Computed values

- AlBN2(11-20) [#156], 7.1 Å slab: LDA E_vac − E_CBM 2.68 eV
- chalcopyrite silver gallium disulfide(110) [#122], 8.2 Å slab: PBE0@PBE E_vac − E_CBM 3.83 eV
- ZrO2 [P42/nmc], (100) surface, 9.0 Å film: PBEsol E_vac − E_CBM 2.12 eV [lab value: ZrO2 (phase not stated): electron affinity 2.4 eV]
- ordered Hf0.5Zr0.5O2(010) [#11], 7.1 Å slab: HSE06@PBE E_vac − E_CBM 1.43 eV
- zinc-blende Si0.5Ge0.5(110), H-passivated thin film, t = 5.9 Å: PBE E_vac − E_CBM 3.18 eV
- ordered In0.5Al0.5N(11-20) [#156], 10.0 Å slab: PBE E_vac − E_CBM 4.31 eV
- silicon(IV) oxide (SiO2), (001)-oriented slab, thickness ~9 Å, S replacing the outermost O atoms: PBEsol E_vac − E_CBM 4.18 eV
- ordered Sn0.5Si0.5O2(100) [#31], 9.0 Å slab: HSE06@PBE E_vac − E_CBM 5.77 eV
- Mg3H2Cl4(100) [#139], 7.3 Å slab: revPBE+D3(BJ) E_vac − E_CBM 3.13 eV
- AgAlSSe [Cc], (010) surface, 8.3 Å film: PBE E_vac − E_CBM 3.96 eV
- indium monochloride (InCl) [#63], (001) slab, 9.0 Å slab: PBE E_vac − E_CBM 3.29 eV
- ordered Sr0.25Ca0.75O(11-20) [#166], 5.2 Å slab: PBEsol E_vac − E_CBM 1.79 eV